DFT results

crystal	case	functional	remark	result
Ni(CH3CH(CH3)NC(CH3)NC(CH3)CH3)(iPr-amd) adsorbed on Al-terminated Ni2Al3(10-11)	iPr-amd: N,N'-diisopropylacetamidinate	rev-vdW-DF2	some starts fell apart, so it may be short-lived	net QTAIM charge on the adsorbate -3.73 e; work function change upon adsorption at one adsorbate per 1.93 nm² -0.87 eV; highest harmonic vibrational frequency of the adsorbate 3078 cm⁻¹
Al(CH3)Cl* on Al/Ru-terminated RuAl(110)	-	rev-vdW-DF2	-	net QTAIM charge on the adsorbate 0.53 e; work function change upon adsorption at one adsorbate per 1.01 nm² -0.05 eV; highest harmonic vibrational frequency of the adsorbate 3037 cm⁻¹
HSiMe3 adsorbed on clean Cu(100)	molecular adsorbate, areal density 0.99 nm⁻²	r2SCAN+rVV10	-	net atoms-in-molecules (Bader) charge on the adsorbate 0.02 e; Φ(with adsorbate) − Φ(without adsorbate) -0.83 eV
CHCC adsorbed on Rh(100)	-	rev-vdW-DF2	-	net QTAIM charge on the adsorbate -0.70 e; work function change upon adsorption at one adsorbate per 1.16 nm² -0.16 eV; highest harmonic vibrational frequency of the adsorbate 2960 cm⁻¹
Ni(CH2CHCH2)Cp adsorbed on Ni/Si-terminated NiSi(111) precovered with 2.6 N(CH3)2 per nm²	1.16 nm² cell	rev-vdW-DF2	-	net QTAIM charge on the adsorbate -1.00 e; change in surface work function after adsorption 0.23 eV; highest harmonic vibrational frequency of the adsorbate 3135 cm⁻¹
Si3H8 adsorbed on Si-terminated PtSi(011) (axes b < a < c) precovered with 4.4 PF3 per nm²	slab cell with a surface area of 1.58 nm²	rev-vdW-DF2	the layer has a lower arrangement that the search missed; the search may have missed a lower arrangement of the layer	net QTAIM charge on the adsorbate 0.04 e; change in surface work function after adsorption 0.14 eV; highest harmonic vibrational frequency of the adsorbate 2179 cm⁻¹
aniline adsorbed on fluorinated MgO(111), with 13.1 bridging F per nm²	molecular adsorbate, areal density 1.09 nm⁻²	r2SCAN+rVV10	-	net atoms-in-molecules (Bader) charge on the adsorbate 0.04 e; change in vacuum level on adsorption 0.31 eV
O adatom on O-precovered (11.7 per nm²), Si-terminated NbSi2(10-12)	slab cell with a surface area of 1.53 nm²	rev-vdW-DF2	the surface itself rearranges; the layer has a lower arrangement that the search missed; may include a further rebuilding of the surface	net QTAIM charge on the adsorbate -1.61 e; change in surface work function after adsorption 0.13 eV; highest harmonic vibrational frequency of the adsorbate 719 cm⁻¹
MoO(acac)2(OH) adsorbed on Mo(111)	acac: acetylacetonate	rev-vdW-DF2	close to its periodic image, so may depend on the cell's size	net QTAIM charge on the adsorbate -3.98 e; work function change upon adsorption at one adsorbate per 1.55 nm² -0.57 eV; highest harmonic vibrational frequency of the adsorbate 3573 cm⁻¹
SiH3SiHSiH3 adsorbed on Co/Si-terminated CoSi(100) precovered with 0.6 iPr-dad per nm²	1.56 nm² cell, iPr-dad: 1,4-diisopropyl-1,4-diazabutadiene	rev-vdW-DF2	-	net QTAIM charge on the adsorbate -0.06 e; change in surface work function after adsorption 0.15 eV; highest harmonic vibrational frequency of the adsorbate 2142 cm⁻¹
SiH3(NEt2) adsorbed on Si(111), with one H on each top Si atom	molecular adsorbate, areal density 0.87 nm⁻²	r2SCAN+rVV10	-	net atoms-in-molecules (Bader) charge on the adsorbate 0.00 e; change in vacuum level on adsorption -0.09 eV
Al(hfac)(CH3) adsorbed on Al/Cu-terminated η2-CuAl(001) (axes b < c < a)	hfac: hexafluoroacetylacetonate	rev-vdW-DF2	-	net QTAIM charge on the adsorbate -1.22 e; work function change upon adsorption at one adsorbate per 1.48 nm² 0.35 eV; highest harmonic vibrational frequency of the adsorbate 3099 cm⁻¹
Ta(NtBu)(NEt2)3 adsorbed on bare wurtzite ZnO(10-10)	molecular adsorbate, areal density 0.54 nm⁻²	r2SCAN+rVV10	-	net atoms-in-molecules (Bader) charge on the adsorbate 0.23 e; change in vacuum level on adsorption -0.91 eV
atomic I adsorbed on Si-terminated Mo3Si(110) precovered with 8.9 Cl per nm²	1.35 nm² cell	rev-vdW-DF2	the layer rearranges into a higher form than its reference, and a lower one may exist	net QTAIM charge on the adsorbate -0.26 e; change in surface work function after adsorption -0.29 eV; highest harmonic vibrational frequency of the adsorbate 139 cm⁻¹
atomic H on the (110) facet of RuSi in the CsCl structure, Ru/Si-terminated, precovered with 10.3 O per square nanometre	slab cell with a surface area of 0.97 nm²	rev-vdW-DF2	the surface itself rearranges; the layer has a lower arrangement that the search missed; may include a further rebuilding of the surface	net QTAIM charge on the adsorbate -0.12 e; change in surface work function after adsorption -0.06 eV; highest harmonic vibrational frequency of the adsorbate 1884 cm⁻¹
cyclic CCHCHCHCH adsorbed on the Si-terminated (10-11) surface of hexagonal MoSi2	-	rev-vdW-DF2	-	net QTAIM charge on the adsorbate -1.33 e; work function change upon adsorption at one adsorbate per 1.07 nm² -0.52 eV; highest harmonic vibrational frequency of the adsorbate 3126 cm⁻¹
CH3CH(CH3)NC(CH)NCH(CH3)CH3* on Co/Si-terminated CoSi2(110)	-	rev-vdW-DF2	-	net QTAIM charge on the adsorbate -2.22 e; work function change upon adsorption at one adsorbate per 1.62 nm² -0.87 eV; highest harmonic vibrational frequency of the adsorbate 3026 cm⁻¹
NiCp2 adsorbed on bare TiN(100)	coverage 0.86 per nm², intact	r2SCAN+rVV10	partly dissociated, with a bond stretched by over 18%; at best metastable, as a reacted form is lower in r2SCAN+rVV10	net atoms-in-molecules (Bader) charge on the adsorbate -0.94 e; Φ(with adsorbate) − Φ(without adsorbate) 0.73 eV; adsorbate magnetic moment, Hirshfeld spin analysis, magnitude 0.00 μB
HCO* on Si-precovered Ni-terminated δ-Ni2Si(100) (cell axes ordered b < a < c, 15.3 Si per nm²)	slab cell with a surface area of 1.05 nm²	rev-vdW-DF2	-	net QTAIM charge on the adsorbate -1.95 e; change in surface work function after adsorption -0.01 eV; highest harmonic vibrational frequency of the adsorbate 2921 cm⁻¹
BCl3 adsorbed on bare amorphous HfO2	coverage 0.84 per nm², intact	r2SCAN+rVV10	one small patch, and a learned potential made the glass; at best metastable, as a reacted form is lower in r2SCAN+rVV10	net atoms-in-molecules (Bader) charge on the adsorbate 0.07 e; change in vacuum level on adsorption 0.33 eV
Me-amd adsorbed on Ru(10-15) precovered with 11.8 O per nm²	1.35 nm² cell, Me-amd: N,N'-dimethylacetamidinate	rev-vdW-DF2	the search may have missed a lower arrangement of the layer	net QTAIM charge on the adsorbate -0.01 e; change in surface work function after adsorption -1.43 eV; highest harmonic vibrational frequency of the adsorbate 3076 cm⁻¹
SiH4 adsorbed on Si-terminated IrSi(011) (axes b < a < c) precovered with 5.1 F per nm²	1.57 nm² cell	rev-vdW-DF2	an adsorbed state may be short-lived; it may split as it lands	net QTAIM charge on the adsorbate 0.18 e; change in surface work function after adsorption -0.45 eV; highest harmonic vibrational frequency of the adsorbate 2240 cm⁻¹
SiH2CH3 on the Si-terminated (111) facet of TiSi2 (C54 structure) after preadsorption of 10.3 CH3 per nm²	slab cell with a surface area of 1.36 nm²	rev-vdW-DF2	the surface itself rearranges; the layer rearranges into a higher form than its reference, and a lower one may exist; the layer has a lower arrangement that the search missed; may include a further rebuilding of the surface	net QTAIM charge on the adsorbate -0.10 e; change in surface work function after adsorption 0.18 eV; highest harmonic vibrational frequency of the adsorbate 3049 cm⁻¹
W(CH3)6(ads) on Si-terminated t-WSi2(112) (H precoverage = 7.2 nm⁻²)	slab cell with a surface area of 1.24 nm²	rev-vdW-DF2	-	net QTAIM charge on the adsorbate -0.15 e; change in surface work function after adsorption 0.24 eV; highest harmonic vibrational frequency of the adsorbate 3041 cm⁻¹
Hf(HN(CH3)2)(N(CH3)2)3N adsorbed on Hf/N-terminated HfN(100)	-	rev-vdW-DF2	-	net QTAIM charge on the adsorbate -1.44 e; work function change upon adsorption at one adsorbate per 1.54 nm² -0.65 eV; highest harmonic vibrational frequency of the adsorbate 3331 cm⁻¹
adsorbed SiHI2 on Si-terminated NiSi2(111) carrying 15.6 pre-adsorbed Ni per nm²	slab cell with a surface area of 1.15 nm²	rev-vdW-DF2	-	net QTAIM charge on the adsorbate 0.05 e; change in surface work function after adsorption -0.12 eV; highest harmonic vibrational frequency of the adsorbate 1482 cm⁻¹
CF2 adsorbed on bare TaC(100)	coverage 0.78 per nm², intact	r2SCAN+rVV10	at best metastable, as a reacted form is lower in r2SCAN+rVV10	net atoms-in-molecules (Bader) charge on the adsorbate -0.44 e; Φ(with adsorbate) − Φ(without adsorbate) 0.22 eV
GaMe3 adsorbed on fluorinated α-Al2O3(0001), with 5.1 terminal F and 5.1 bridging F per nm²	molecular adsorbate, areal density 0.73 nm⁻²	r2SCAN+rVV10	partly dissociated, with a bond stretched by over 18%; at best metastable, as a reacted form is lower in r2SCAN+rVV10; a bond of the surface opens	net atoms-in-molecules (Bader) charge on the adsorbate 0.09 e; change in vacuum level on adsorption -1.64 eV
CO/GaN(0001), H on 3/4 of the outermost Ga atoms	molecular adsorbate, areal density 0.95 nm⁻²	r2SCAN+rVV10	the slab has an unscreened polarization field	net atoms-in-molecules (Bader) charge on the adsorbate 0.05 e; change in vacuum level on adsorption -0.40 eV
CH2CHCCCHCHC on the (100) surface of iridium	-	rev-vdW-DF2	-	net QTAIM charge on the adsorbate -0.75 e; work function change upon adsorption at one adsorbate per 1.19 nm² -0.95 eV; highest harmonic vibrational frequency of the adsorbate 3083 cm⁻¹
CH3NC(CH2)N(ads) on NiAl(100) with Al termination	-	rev-vdW-DF2	-	net QTAIM charge on the adsorbate -2.41 e; work function change upon adsorption at one adsorbate per 1.0 nm² -0.25 eV; highest harmonic vibrational frequency of the adsorbate 3069 cm⁻¹
SiHCl2 adsorbed on Si-terminated MnP-type RhSi(011) (axes b < a < c) precovered with 4.4 CH2CHCH2 per nm²	slab cell with a surface area of 1.58 nm²	rev-vdW-DF2	the layer rearranges into a higher form than its reference, and a lower one may exist	net QTAIM charge on the adsorbate 0.05 e; change in surface work function after adsorption 0.15 eV; highest harmonic vibrational frequency of the adsorbate 1510 cm⁻¹